First-principles data

Within SOGGA, perovskite LuGaO3 in Pnma (remark: doubtful: it includes the strain energy of another functional's geometry) is found to have a formation energy of -2.75 eV atom⁻¹.
A neutral In-on-Al antisite in ordered In0.75Al0.25P0.5Sb0.5 in Fmm2 (32-atom supercell, referenced to the pure elements) was studied in r2SCAN-L (remark: doubtful: it includes the strain energy of another functional's geometry), where its formation energy E_f equals 0.49 eV.